Simulation summary

Formula  Case  Method  Remark  Shortest bond from adsorbate B to surface B [Å]  Shortest bond from adsorbate B to surface Ir [Å]
B adatom on Ir(111) precovered with 21.3 B atoms per nm²  slab area 1.03 × 10⁻¹⁴ cm² per cell  rev-vdW-DF2  the search may have missed a lower arrangement of the layer  1.62  2.28